monoclinic hafnium(IV) oxide, interstitial cobalt atom (Co_i), charge 0, spin 1/2, about C1 symmetry, nucleus: Hf with 7 O at 2.06 to 2.28 Å and 1 Co at 2.71 Å, 2.71 Å from the atom with the most spin by HSE (remark: hardly checked against measurements for such a metal; the orbital term is left out, and may be large; the isotropic part lacks core polarization) => ¹⁷⁷Hf A-tensor eigenvalue of smallest magnitude -0.31 MHz, intermediate-magnitude principal value of the ¹⁷⁷Hf hyperfine tensor -0.79 MHz, largest-magnitude principal value of the ¹⁷⁷Hf hyperfine tensor -13.9 MHz
LaAu (Pnma), r2SCAN structure, axes b < c < a by GGA-PBEsol => areal ballistic conductance for transport normal to the (001) plane 0.320 ×10¹⁵ S/m², areal ballistic conductance for transport normal to the (100) plane 0.295 ×10¹⁵ S/m², areal ballistic conductance for transport normal to the (010) plane 0.284 ×10¹⁵ S/m², areal ballistic conductance for transport normal to the (110) plane 0.294 ×10¹⁵ S/m², areal ballistic conductance for transport normal to the (101) plane 0.329 ×10¹⁵ S/m², areal ballistic conductance for transport normal to the (011) plane 0.298 ×10¹⁵ S/m²
H penetration into NiSi(010) (Ni/Si termination), axes b < a < c, 1.7 H atoms/nm², from its most stable site on the surface to that up to 2.15 Å deep by BEEF-vdW on rescaled rev-vdW-DF2 geometries (remark: not checked against measurements) => overall activation barrier E_a (not ZPE-corrected) 1.43 eV
HfAl2O5 with an amorphous structure, reaction Hf-O + HF → Hf-F + H-O of one molecule with one Hf-O bond, at one 2.12 Å bond picked as typical, with the attacked Hf bonded to 8 O, and the leaving O to 3 Hf at angles of 90° and 95° to the bond, before the molecule comes by r²SCAN+rVV10 (remark: a learned potential made the glass) => Bader charge on the attacked Hf atom 2.58 e, q_Bader(leaving O) -1.30 e
the reaction CH3CCH* → CH3CC* + H* on Si-terminated NbSi2(10-12) by harmonic transition-state theory on r²SCAN+rVV10//rev-vdW-DF2 (remark: the same calculation in rev-vdW-DF2 missed its lab check on barriers) => log10 k_fwd (s⁻¹) at 200 °C 0.3, log10 k_fwd (s⁻¹) at 300 °C 2.5, log10 k_fwd (s⁻¹) at 400 °C 4.1, log10 of the reverse rate coefficient in s⁻¹ per surface site at 300 °C, for unit coverages of the reacting species 1.0, log10 of the fraction of gas-phase collisions with the surface that lead to reaction at 300 °C 0.0
Br-adsorbed Si(100) (θ = 3.4 Br/nm², clean starting surface: p(2×2), buckled dimers), 1.18 nm² cell by HSE06//r²SCAN+rVV10 (remark: r2SCAN+rVV10 missed its lab check on level shifts) => vacuum level shift relative to the unmodified surface, referenced to the electrostatic potential deep in the slab 0.37 eV
low-density a-InGaZnO4 (ρ = 4.75 g/cm³), Zn atom (bonded to 4 O; 3.84 Å from the defect) at interstitial H (charge -1; as a hydroxyl; nearest metals Ga at 2.6 Å, In at 2.9 Å, In at 3.0 Å, Ga at 3.8 Å and Zn at 3.8 Å) by r²SCAN (remark: such values missed their lab check; a learned potential made the glass; metals trap two of the electrons, and in HSE06 such forms are almost never as stable as charge +1; the sign means little, as η is near 1) => ⁶⁷Zn C_Q -19.2 MHz, electric-field-gradient (EFG) asymmetry η 0.98
a-Si2N2O (NH2: 1.7 nm⁻², OH: 3.4 nm⁻², NH: 3.4 nm⁻²), (cyclopentadienyl)tris(dimethylamido)hafnium adsorbed, 1.18 nm² cell by r²SCAN+rVV10 (remark: one patch of a glass that a learned potential made; the slab has a lower form) => adsorption-induced change in cell dipole moment, positive with the positive end outward 0.46 e Å, zero-point energy correction to the adsorption energy 0.04 eV, entropy change on adsorption (harmonic approximation, 250 °C, 1 bar) -222 J/(mol K)
Ta2Te3 (C2/m), r2SCAN structure, axes b < c < a by LAK + Boltzmann transport with a constant mean free path (remark: the same calculation in r2SCAN missed its lab check; without dispersion, so weakly bound layers or chains may lie too far apart; so anisotropic that a polycrystal's value can lie far from the mean) => single-band carrier concentration at 295 K from the absolute value of the mean R_H 0.488 ×10²² cm⁻³, carrier Hall mobility normalised to a mean free path of 1 nm at 295 K 2.16 cm²/Vs
conversion of surface-bound N(CH3)2 and H2O into surface-bound HN(CH3)2 and OH on Mo(321) by harmonic transition-state theory on rev-vdW-DF2 (remark: this method missed its lab check on barriers) => log10 of the forward reaction rate per site in s⁻¹ at unit coverages and 200 °C 6.7, log10 of the forward reaction rate per site in s⁻¹ at unit coverages and 300 °C 7.6, log10 of the forward reaction rate per site in s⁻¹ at unit coverages and 400 °C 8.2, log10 of the reverse rate coefficient in s⁻¹ per surface site at 300 °C, for unit coverages of the reacting species 3.9
the Σ25 (430)[001] symmetric tilt grain boundary in fcc Al by RPBE (remark: the same calculation in r2SCAN missed its lab check) => grain boundary energy per unit area 0.399 J m⁻²
a-SiO2 with a surface OH coverage of 4.1 per nm², Mo(C6H6)2 adsorbed on a full inhibitor layer of bis(dimethylamino)dimethylsilane (bound by SiMe2(NMe2)2 + H* → SiC4H12N* + C2H7N; 2.1 per nm²), less one molecule per cell,, 1.45 nm² cell, gas at 10 Pa by transition-state theory on rev-vdW-DF2//r²SCAN+rVV10 (remark: not checked against measurements; a structure isn't fully relaxed; one patch of a glass that a learned potential made; the reference layer relaxed to a lower form; the slab has a lower form; with estimated vibrations) => log10 of the equilibrium fractional coverage of the molecular (non-dissociated) precursor state at 250 °C, ignoring its reactions -7.1
bare Cu2O(111) surface, ordered monolayer of the thiol C11H22S (R-SH → RS* + H*, R = undec-10-enyl, H* on a surface anion), 4.84 molecules per nm², 3 per cell by BEEF-vdW on rev-vdW-DF2 geometries (remark: not checked against measurements; a non-stoichiometric surface may be more stable; the molecules pull a cation off the surface, and may etch it) => monolayer formation energy per molecule from the uncoated substrate and the vapor (negative values favorable) -2.02 eV
*CH2CHCH → *CH2CHC + *H over Ir(211) by harmonic transition-state theory on optB88-vdW//rev-vdW-DF2 (remark: the same calculation in rev-vdW-DF2 missed its lab check on barriers) => log10 k_fwd (s⁻¹) at 200 °C 4.0, log10 k_fwd (s⁻¹) at 300 °C 5.6, log10 k_fwd (s⁻¹) at 400 °C 6.8, log10 of the reverse rate coefficient in s⁻¹ per surface site at 300 °C, for unit coverages of the reacting species 3.2
TaPt3 (Pmmn), r2SCAN structure, axes a < c < b by r²SCAN+SOC + Boltzmann transport with a constant mean free path (remark: the same calculation in r2SCAN missed its lab check; so anisotropic that a polycrystal's value can lie far from the mean) => single-band carrier concentration at 295 K from the absolute value of the mean R_H 2.21 ×10²² cm⁻³, carrier Hall mobility normalised to a mean free path of 1 nm at 295 K 1.53 cm²/Vs
F-terminated wurtzite ZnO(10-10) with 11.9 F/nm², ligand transfer F* + TiCl4 → Cl* + TiFCl3, which hands Cl to a top Zn atom (originally bonded to 4 F and 1 O), 1.34 nm² cell by rev-vdW-DF2//r²SCAN+rVV10 (remark: r2SCAN+rVV10 missed its lab check on barriers; a higher saddle may lie on the way; a lower path may exist; the barrier may be largely the molecule's release from another site; the saddle covers only part of the step; the surface is metastable, as it has a lower form) => ΔE_TS (relative to the separated reactants) -0.33 eV, energy barrier of the back reaction from an intermediate 0.85 eV
CaNi2Si (P6_3/mmc) by PBEsol + Boltzmann transport (remark: the same calculation in r2SCAN missed its lab check) => phonon-limited electrical resistivity along a at 673 K 19.1 micro-ohm cm, electrical resistivity due to phonon scattering at 673 K, current along c 103 micro-ohm cm, phonon-limited electrical resistivity at 673 K, averaged over directions 26.2 micro-ohm cm
baddeleyite (zirconium(IV) oxide), interstitial hydrogen atom (H_i), charge 0, spin 1/2, about C1 symmetry, nucleus: O with 4 Zr at 2.15 to 2.24 Å, 2.2 Å from the atom with the most spin by HSE (remark: this charge is never the stable one) => ¹⁷O isotropic hyperfine coupling constant 0.24 MHz, ¹⁷O axial hyperfine parameter b with A∥ = a + 2b -2.70 MHz, ¹⁷O quadrupolar coupling constant C_Q -0.78 MHz, EFG asymmetry (V_xx − V_yy)/V_zz 0.51, Voronoi spin population of the atom 0.036 electrons, integrated p spin density inside the atomic PAW sphere 0.004 electrons
gaseous CFCl2I, name: dichlorofluoroiodomethane by binary-encounter-Bethe (BEB) theory on Hartree-Fock orbitals with an ωB97M-V threshold (remark: not checked against measurements) => rate coefficient for ionization by electron impact (Maxwell–Boltzmann distribution, k_BT_e = 2 eV) 3.4e-16 m³/s, rate coefficient for ionization by electron impact (Maxwell–Boltzmann distribution, k_BT_e = 3 eV) 2.8e-15 m³/s, rate coefficient for ionization by electron impact (Maxwell–Boltzmann distribution, k_BT_e = 5 eV) 1.8e-14 m³/s, rate coefficient for ionization by electron impact (Maxwell–Boltzmann distribution, k_BT_e = 10 eV) 9.2e-14 m³/s
rocksalt MgO, (111) film at -1% biaxial strain, space group R-3m, pseudocubic axes a ≤ b ≤ c by GGA-PBEsol (remark: not checked against measurements) => a-axis length 4.188 Å, lattice constant b 4.188 Å, cell length c 4.188 Å, volume per formula unit 18.36 Å³, largest deviation of α, β or γ from 90° 0.5 °
a shorted capacitor of tetragonal (P4mm) PbTiO3 (001) between SrO-ended SrRuO3(001) electrodes, 9 cation planes thick, ending in TiO2, cubic perovskite SrRuO3 strained to fit the film, abrupt single-domain model, polarity named as it started, at the interface that the polarization points away from by r²SCAN+rVV10 (remark: not checked against measurements; the film lost most of its polarization as it relaxed) => interfacial Ti–O contact density (Ti in the film, O in the electrode) 6.6 per nm², length of the shortest contact between titanium in the film and oxygen in the electrode 1.93 Å, mean contact distance between the film's titanium and the electrode's oxygen atoms 1.93 Å, interfacial O–Sr contact density (O in the film, Sr in the electrode) 26.6 per nm², length of the shortest contact between oxygen in the film and strontium in the electrode 2.72 Å, mean contact distance between the film's oxygen and the electrode's strontium atoms 2.72 Å
reaction LaI2(g) + e⁻ → LaI(g) + I⁻(g) by r²SCAN-D4//ωB97X-D3(BJ) (remark: not checked against measurements; a ground state's spin is unsure) => thermodynamic threshold energy at 0 K 0.78 eV
I-loss channel forming HfI3⁻ in DEA to gaseous HfI4 by CCSD(T)//ωB97X-D3(BJ) (remark: not checked against measurements; a ground state's spin is unsure) => thermodynamic threshold energy at 0 K 2.21 eV
180° ferroelectric domain wall parallel to (110) in the polar orthorhombic (Pca2_1) phase of Hf0.5Zr0.5O2, with the tetragonal pattern reversed and the polar layers in register, cations ordered in planes that alternate along a by r²SCAN+rVV10 => mean Hf bond length in the bulk-like region of a domain 2.144 Å, mean Zr bond length in the bulk-like region of a domain 2.159 Å, Zr mean bond length (domain wall) 2.164 Å, Hf mean bond length (domain wall) 2.141 Å, mean Zr bond length at the transition state for domain-wall motion 2.165 Å, mean Hf bond length at the transition state for domain-wall motion 2.137 Å